Simulation summary

Crystal, System, Method, Remark, "O 1s binding energy shift without final-state effects, relative to the O average in the defect-free film [eV]", Change in the atom's initial-state O 1s binding energy on introducing the defect [eV]
a-InZnO (In:Zn = 2:1), "O atom (bonded to 2 In and 1 Zn; 3.33 Å from the defect) at an O vacancy (charge +2; the missing O was bonded to 2 In and 2 Zn; nearest metals Zn at 2.0 Å, In at 2.2 Å, Zn at 2.3 Å, In at 2.4 Å and In at 3.6 Å)", r2SCAN, "not checked against measurements; a learned potential made the glass; includes a lasting rearrangement of the glass; without the cell's charged background, about 0.2 eV higher per unit of positive charge; with the core hole its sign may differ", -0.20, 0.03
am-Ga2O3, "O atom (bonded to 3 Ga; 3.57 Å from the defect) at an O vacancy (charge +2; the missing O was bonded to 3 Ga; nearest metals Ga at 1.9 Å, Ga at 2.2 Å, Ga at 2.9 Å, Ga at 3.0 Å and Ga at 3.2 Å)", r2SCAN, "not checked against measurements; a learned potential made the glass; includes a lasting rearrangement of the glass; without the cell's charged background, about 0.2 eV higher per unit of positive charge; with the core hole its sign may differ", -0.26, -0.02
a-InGaO (In:Ga = 1:5), "O atom (bonded to 1 In and 2 Ga; 3.05 Å from the defect) at an O vacancy holding one H (charge -1; as H on metal; the missing O was bonded to 1 In and 2 Ga; nearest metals Ga at 1.3 Å, Ga at 2.0 Å, In at 2.2 Å, Ga at 3.5 Å and Ga at 3.6 Å)", r2SCAN, "not checked against measurements; a learned potential made the glass; metals trap two of the electrons, and in HSE06 such forms are almost never as stable as charge +1; without the cell's charged background, about 0.2 eV higher per unit of positive charge; with the core hole its sign may differ", -0.68, 0.06
a-InGaO (In:Ga = 2:1), "O atom (bonded to 2 In and 1 Ga; to 3 In and 1 Ga without the defect; 2.80 Å from the defect) at an O vacancy (charge +2; the missing O was bonded to 1 In and 2 Ga; nearest metals Ga at 2.6 Å, In at 2.7 Å, In at 2.9 Å, Ga at 2.9 Å and Ga at 3.5 Å)", r2SCAN, "not checked against measurements; a learned potential made the glass; includes a lasting rearrangement of the glass; without the cell's charged background, about 0.2 eV higher per unit of positive charge; with the core hole its sign may differ", 0.14, -0.46
amorphous phase of In-Ga-Zn-O with 3:1:1 cation stoichiometry, "O atom (bonded to 1 In, 1 Ga and 1 Zn; 3.11 Å from the defect) at an O vacancy holding one H (charge -1; as H on metal; the missing O was bonded to 2 In and 2 Zn; nearest metals Zn at 1.7 Å, Zn at 1.9 Å, In at 2.4 Å, Zn at 2.5 Å and Ga at 3.2 Å)", r2SCAN, "not checked against measurements; a learned potential made the glass; it may ionize in a larger cell; metals trap two of the electrons, and in HSE06 such forms are almost never as stable as charge +1; includes a lasting rearrangement of the glass; without the cell's charged background, about 0.2 eV higher per unit of positive charge; with the core hole its sign may differ", 0.00, 0.20
a-InZnO (In:Zn = 5:1), "O atom (bonded to 3 In; to 4 In without the defect; 1.81 Å from the defect) at an O vacancy (charge +2; the missing O was bonded to 3 In; nearest metals In at 1.9 Å, In at 2.0 Å, In at 2.2 Å, In at 3.7 Å and In at 3.9 Å)", r2SCAN, "not checked against measurements; a learned potential made the glass; without the cell's charged background, about 0.2 eV higher per unit of positive charge; with the core hole its sign may differ", -0.16, -0.10
a-InZnO (In:Zn = 1:2), "O atom (bonded to 2 In and 2 Zn; 3.10 Å from the defect) at an O vacancy (charge +2; the missing O was bonded to 2 In and 2 Zn; nearest metals Zn at 2.1 Å, Zn at 2.3 Å, In at 2.4 Å, In at 2.4 Å and Zn at 2.8 Å)", r2SCAN, "not checked against measurements; a learned potential made the glass; includes a lasting rearrangement of the glass; without the cell's charged background, about 0.2 eV higher per unit of positive charge; with the core hole its sign may differ", -0.14, 0.01
a-GaZnO (Ga:Zn = 1:2), "O atom (bonded to 1 Ga and 2 Zn; 3.24 Å from the defect) at an O vacancy holding one H (charge +1; as H on metal; the missing O was bonded to 1 Ga and 3 Zn; nearest metals Ga at 1.8 Å, Zn at 2.0 Å, Zn at 2.3 Å, Zn at 3.1 Å and Ga at 3.4 Å)", r2SCAN, "not checked against measurements; a learned potential made the glass; includes a lasting rearrangement of the glass; without the cell's charged background, about 0.2 eV higher per unit of positive charge; with the core hole its sign may differ", 0.67, 0.41
a-GaZnO (Ga:Zn = 1:5), "O atom (bonded to 1 Ga and 2 Zn; 2.85 Å from the defect) at an O vacancy (charge +2; the missing O was bonded to 4 Zn; nearest metals Zn at 2.1 Å, Zn at 2.4 Å, Zn at 2.6 Å, Zn at 3.0 Å and Ga at 3.2 Å)", r2SCAN, "not checked against measurements; a learned potential made the glass; includes a lasting rearrangement of the glass; without the cell's charged background, about 0.2 eV higher per unit of positive charge; with the core hole its sign may differ", 0.63, 0.37
amorphous In-Ga oxide (In:Ga = 1:1), "O atom (bonded to 3 In and 1 Ga; 2.99 Å from the defect) at interstitial H (charge -1; as H on metal; nearest metals In at 1.8 Å, Ga at 2.9 Å, Ga at 3.0 Å, Ga at 3.2 Å and Ga at 3.3 Å)", r2SCAN, "not checked against measurements; a learned potential made the glass; usually not the lowest form at this charge; without the cell's charged background, about 0.2 eV higher per unit of positive charge; with the core hole its sign may differ", -0.07, -0.24
a-GaZnO (Ga:Zn = 5:1), "O atom (bonded to 3 Ga; 2.49 Å from the defect) at an O vacancy holding two H (charge 0; as two H on metals; the missing O was bonded to 3 Ga; nearest metals Ga at 1.7 Å, Ga at 1.9 Å, Ga at 2.0 Å, Ga at 3.2 Å and Zn at 3.2 Å)", r2SCAN, not checked against measurements; a learned potential made the glass; includes a lasting rearrangement of the glass; with the core hole its sign may differ, 0.02, -0.26
amorphous phase of In-Ga-Zn-O with 1:1:2 cation stoichiometry, "O atom (bonded to 1 In, 1 Ga and 1 Zn; 3.65 Å from the defect) at an O vacancy with one H 3.4 Å away (charge -1; as H on metal; the missing O was bonded to 1 Ga and 3 Zn; the metals nearest to the vacant site are Zn at 1.5 Å, Ga at 1.6 Å, Zn at 2.8 Å, Zn at 3.3 Å and Zn at 3.4 Å)", r2SCAN, "not checked against measurements; a learned potential made the glass; metals trap two of the electrons, and in HSE06 such forms are almost never as stable as charge +1; without the cell's charged background, about 0.2 eV higher per unit of positive charge; with the core hole its sign may differ", 0.19, 0.07
amorphous Ga-Zn oxide (Ga:Zn = 1:1), "O atom (bonded to 1 Ga and 2 Zn; 3.76 Å from the defect) at interstitial H (charge +1; as a hydroxyl; nearest metals Ga at 2.4 Å, Zn at 2.5 Å, Ga at 2.6 Å, Zn at 3.1 Å and Zn at 3.1 Å)", r2SCAN, "not checked against measurements; a learned potential made the glass; includes a lasting rearrangement of the glass; without the cell's charged background, about 0.2 eV higher per unit of positive charge; with the core hole its sign may differ", 0.07, 0.09
a-InGaO (In:Ga = 3:1), "O atom (bonded to 3 In; 3.92 Å from the defect) at interstitial H (charge -1; as H on metal; nearest metals In at 1.8 Å, In at 1.9 Å, Ga at 2.8 Å, In at 3.1 Å and In at 3.4 Å)", r2SCAN, "not checked against measurements; a learned potential made the glass; usually not the lowest form at this charge; without the cell's charged background, about 0.2 eV higher per unit of positive charge; with the core hole its sign may differ", -0.47, 0.07
amorphous phase of In-Ga-Zn-O with 2:1:3 cation stoichiometry, "O atom (bonded to 1 In, 1 Ga and 2 Zn; 2.80 Å from the defect) at an O vacancy (charge +2; the missing O was bonded to 2 Ga and 1 Zn; nearest metals Ga at 1.4 Å, Zn at 2.2 Å, Ga at 2.5 Å, Zn at 2.7 Å and Zn at 2.8 Å)", r2SCAN, "not checked against measurements; a learned potential made the glass; includes a lasting rearrangement of the glass; without the cell's charged background, about 0.2 eV higher per unit of positive charge; with the core hole its sign may differ", 0.14, 0.33
a-GaZnO (Ga:Zn = 2:1), "O atom (bonded to 2 Ga and 1 Zn; 2.81 Å from the defect) at interstitial H (charge -1; as H on metal; nearest metals Ga at 1.7 Å, Ga at 1.8 Å, Zn at 2.7 Å, Zn at 3.0 Å and Ga at 3.1 Å)", r2SCAN, "not checked against measurements; a learned potential made the glass; usually not the lowest form at this charge; without the cell's charged background, about 0.2 eV higher per unit of positive charge; with the core hole its sign may differ", -0.42, -0.34